Computed values

Calculations on a 2D sheet of GaSb with r2SCAN yield a density of states within about 0.2 eV of the Fermi level of 0.384 states/eV per atom.